We ran RPBE//rev-vdW-DF2 on the bond scission of adsorbed CHNH that gives HCN* and H* on iridium (111) and found that its activation energy from the adsorbed reactant is 1.46 eV. When the gas-phase reaction WBr4 + NH3 → WBr3(NH2) + HBr is calculated with r2SCAN-D4//PBE0-D3(BJ) (remark: not checked against measurements; the barrier from the reactants' complex may be much higher), the one-step activation enthalpy at 298 K relative to the separated reactants is 56.4 kJ mol⁻¹. We ran B2GP-PLYP-D3(BJ)//ωB97X-D3(BJ) on gaseous Sn(NMe2)3 (name: tris(dimethylamido)tin) (remark: not checked against measurements) and found that its ionisation energy (vertical) is 6.43 eV, its first adiabatic ionization energy is 6.23 eV, its EA (vertical) is 1.47 eV, its electron affinity (adiabatic) is 2.22 eV and its vertical photodetachment energy of the anion is 2.68 eV. When Si on Sn's site in rutile SnO2 in P42/mnm (charge +1, spin 1/2, about C2v symmetry, nucleus: O with 1 Si at 1.82 Å and 2 Sn at 2.12 to 2.14 Å, 2.64 Å from the atom with the most spin, mean of 4 alike) is calculated with DD-PBE0 on HSE06 geometries, the ¹⁷O isotropic hyperfine coupling constant is -2.70 MHz, the oxygen-17 anisotropic hyperfine constant b, defined by A∥ = a + 2b is -4.90 MHz, the electric quadrupole interaction constant eQV_zz/h of O-17 is 6.15 MHz and the site spin magnetisation (Voronoi-cell integration) is 0.025 electrons. We ran DFT (LDA) on anatase TiO2 with 2 La for Ti and 2 F for O in 8 formula units (lowest arrangement found, stress-free, space group P-1, the ideal anatase cell's axes a ≤ b) (remark: the same calculation in r2SCAN+rVV10 missed its lab check; the anatase cell is partly reconstructed) and found that its a-axis soft-mode frequency is 154 cm⁻¹, its soft phonon frequency for polarization along b is 77 cm⁻¹, its soft-mode frequency (E ∥ c) is 194 cm⁻¹, its soft-mode fraction of the ionic dielectric constant along a is 0.15, its fraction of the b-axis ionic permittivity due to the soft mode is 0.33 and its soft-mode share of the c-axis lattice permittivity is 0.26. We ran DFT-HSE06 on an O vacancy near the interface of HfO2 on SiO2 on Si(001) (2.1 Å into the amorphous SiO2 from interface 2, the first interface of SiO2 with HfO2, at a site bonded to 2 Si) (remark: one site in one model) and found that its total spin magnetization in charge state +1 is 1 μB, its shortest Si-Si distance across the vacancy in charge state +1 is 5.10 Å and its largest Hirshfeld atomic magnetic moment, on Si, in charge state +1 is 0.66 μB. When F on O's site next to a vacancy of N in Si2N2O in Cmc21 (charge -1, spin 1/2, about C1 symmetry, nucleus: N with 3 Si at 1.69 to 1.82 Å, 1.82 Å from the atom with the most spin) is calculated with DFT-HSE06, the nitrogen-14 hyperfine interaction tensor eigenvalue closest to zero is 25.7 MHz, the nitrogen-14 hyperfine interaction tensor eigenvalue with the middle absolute value is 26.1 MHz, the principal ¹⁴N hyperfine coupling constant of largest magnitude is 32.1 MHz and the core-polarization contribution to the ¹⁴N isotropic hyperfine coupling constant is -1.33 MHz. We ran LC-ωPBE-D3(BJ)/SMD//B3LYP-D4 with no outer waters on the solution-phase equilibrium C2H3N4⁻ + [Ni(H2O)6]²⁺ ⇌ [Ni(C2H4N4)(OH)(H2O)4]⁺ + H2O (solvent: water) (ligand, in any protonation state: 3-amino-1,2,4-triazole) (remark: the same calculation in ωB97M-V/SMD missed its lab check; the method's mean absolute error on like measurements is 8.8 log units) and found that its base-10 logarithm of the binding constant K at 25 °C is 12.6. When the reaction MoO2Br* + H2 → MoHO2* + HBr on product surface of O-H* + MoO2Br2 → O-MoO2Br* + HBr on methylated amorphous SiO2 (a model for SiOCH with 2.8 Si-CH3 and 1.4 OH per square nanometer) (1.45 nm² of surface per supercell) is calculated with optB88-vdW//r2SCAN+rVV10 (remark: not checked against measurements; one patch of a glass that a learned potential made; the slab may have a lower form), the activation energy E_a referenced to the adsorbed state is 1.56 eV, the ΔE‡ relative to the separated reactants is 1.48 eV, the energy of the adsorbed products relative to the separated reactants is 1.16 eV, the reaction energy between isolated reactants and isolated products is 1.57 eV and the desorption energy of the gaseous by-product is 0.42 eV. We ran DFT-r2SCAN on Ru impurity in titanium(IV) carbide (TiC) in Fm-3m, No. 225 (Δμ_i ≤ 0 and vacancy E_f ≥ 0 as the only bounds on the rich limits, no limits from other compounds) (remark: this method missed its lab check) and found that its equilibrium E_a for C-vacancy-assisted diffusion from the ground-state site, Ti-rich is 5.10 eV and its equilibrium E_a for C-vacancy-assisted diffusion from the ground-state site, C-rich is 7.50 eV. We ran transition-state theory with Eckart tunneling on PW6B95-D3(BJ)//ωB97X-D3(BJ) on the gas-phase protolysis Ir(MeCp)(cod) + CH3OH → Ir(CH3O)(cod) + MeCpH (MeCpH: 1-methylcyclopentadiene, cod: 1,5-cyclooctadiene) (remark: the same calculation in ωB97M-V missed its lab check on rates; part of the path wasn't followed, so the barrier may be higher) and found that its log10 k at 100 °C (high-pressure limit, k in cm³ molecule⁻¹ s⁻¹) is -34.0, its log10 k at 200 °C (high-pressure limit, k in cm³ molecule⁻¹ s⁻¹) is -28.5, its log10 k at 300 °C (high-pressure limit, k in cm³ molecule⁻¹ s⁻¹) is -25.6 and its log10 k at 400 °C (high-pressure limit, k in cm³ molecule⁻¹ s⁻¹) is -23.9. We ran r2SCAN+rVV10//rev-vdW-DF2 on adsorbed CCHCHC on Si–Ti-terminated C54-TiSi2(131) (lattice constants ordered a < b < c) (remark: the same calculation in rev-vdW-DF2 missed its lab check) and found that its E_f (vs. CH4(g), H2(g)) is 4.90 eV. We ran r2SCAN+rVV10 with PBEsol's Born charges and ε∞ on Sc-doped rutile TiO2 with 2 Sc replacing Ti and 1 O vacancy per 8 formula units (lowest-energy configuration found, (110) film coherently strained to SnO2, space group Cm, ideal rutile axes with a ≤ b, single domain at 0 K and constant strain) (remark: this method missed its lab check; for one orientation of the dopants; the cell is polar, so this may be a frozen ferroelectric's response; undoped rutile TiO2 comes out much too soft) and found that its avg. static dielectric constant κ is 59.7, its out-of-plane ε(0) is 28.7, its static dielectric constant along a is 52.9, its static permittivity ε_b is 55.4 and its static ε_r along c is 70.8. When aqueous SiH(GeH3)(OH)-GeH3 (before any attack on the bond shown by the dash) is calculated with ωB97M-V/SMD//B3LYP-D4, the WBI of the Si–Ge bond to the leaving group is 0.95, the partial charge on the central Si from IAO population analysis is 0.78 e, the charge of the departing Ge atom in the intrinsic atomic orbital basis is 0.18 e, the HOMO eigenvalue is -9.087 eV and the LUMO energy level (E_LUMO, potentially a diffuse state) is 0.900 eV. When HF adsorbed at the bare TiN(111) surface terminated by Ti atoms (coverage 1.08 per nm², reacted: split into F (on Ti) and H (on Ti), 1 F-H bond opened) is calculated with r2SCAN+rVV10 (remark: this method missed its lab check; the slab's magnetism is unchecked; the slab's magnetism is probably much exaggerated; other products may be lower), the reactive adsorption energy from the gas (negative if exothermic) is -4.15 eV. We ran RPBE//PBE0-D3(BJ) on the gas-phase reaction CH3CH2CH2N(CH3)CH3 → CH3CH2CH2 + N(CH3)2 (remark: not checked against measurements) and found that its 298 K enthalpy of reaction is 261.0 kJ mol⁻¹. When a slab model of the orthorhombic Pca21 ZrO2 (100) surface (free-standing, 8 cation layers) (polar c axis, coverage of 2 H2O per 26 Å² on each face) is calculated with r2SCAN+rVV10 (remark: not checked against measurements), the surface stress f_xx (x along the 5.06 Å cell edge, tensile > 0) is 0.40 N/m, the tension-positive surface stress at right angles to the cell's 5.06 Å side is -1.14 N/m and the magnitude of the surface stress f_xy (x along the 5.06 Å cell edge) is 1.21 N/m. When Li and P co-doped wurtzite AlN (12.5% and 12.5% of cation sites, respectively) (stress-free, Al36Li6P6N48 SQS supercell, one configuration) is calculated with DFT-r2SCAN (remark: the same calculation in r2SCAN+rVV10 missed its lab check), the high-frequency dielectric constant perpendicular to the c axis is 4.38 and the high-frequency dielectric constant parallel to the c axis is 4.58. When one HF molecule in organosilicate glass (SiCOH) with CH3/Si = 2/3 (Si27C18O45H54 model) (closest guest–host pair H···H at 1.87 Å, in one cell's bottleneck centred 2.19 Å from the nearest atom of the glass without the guest) is calculated with transition-state theory on r2SCAN+rVV10 (remark: not checked against measurements; the glass is a bond-switching model; a lower path may be missing; uncertain by an order of magnitude or more; a real film may be far more permeable), the decimal logarithm of the permeability P (mol m⁻¹ s⁻¹ Pa⁻¹) of that simulation cell in the dilute-gas limit at 200 °C is -11.1 and the decimal logarithm of the permeability P (mol m⁻¹ s⁻¹ Pa⁻¹) of that simulation cell in the dilute-gas limit at 400 °C is -11.6. We ran HSE06-D3//r2SCAN+rVV10 on Si(OEt)4 adsorbed on fluorinated monoclinic HfO2(001), with 7.6 bridging F per nm² (associative (non-dissociative) adsorption at 0.95 nm⁻²) (remark: not checked against measurements; one of several forms of this termination; the surface is metastable, as it has a lower form; at best metastable, as a reacted form is lower in r2SCAN+rVV10) and found that its adsorption energy, defined as E(adsorbate/surface) − E(surface) − E(free adsorbate) is -2.08 eV. We ran B2GP-PLYP-D3(BJ)//ωB97X-D3(BJ) on gaseous TeF5 (name: tellurium pentafluoride) and found that its electron affinity (adiabatic) is 5.29 eV. We ran r2SCAN+SOC on SbZr2 in I4/mmm, No. 139 (r2SCAN lattice parameters and atomic positions) and found that its Sharvin conductance per unit area through the (001) plane is 0.263 ×10¹⁵ S/m², its Sharvin conductance per unit area through the (100) plane is 0.500 ×10¹⁵ S/m², its Sharvin conductance per unit area through the (110) plane is 0.452 ×10¹⁵ S/m², its Sharvin conductance per unit area through the (101) plane is 0.492 ×10¹⁵ S/m² and its Sharvin conductance per unit area through the (111) plane is 0.449 ×10¹⁵ S/m². We ran optB88-vdW//rev-vdW-DF2 on the reaction Hf(Cp)* + H* → Hf* + CpH* on Si-terminated HfSi(210) (axes b < c < a) (remark: this method puts whole depositions too far uphill) and found that its surface reaction energy ΔE, each adsorbate in its own cell is 2.16 eV. We ran RPBE//rev-vdW-DF2 on the reaction CH3NH* → CH3N* + H* on Co(0001) (remark: not checked against measurements) and found that its surface reaction energy ΔE, each adsorbate in its own cell is -0.52 eV.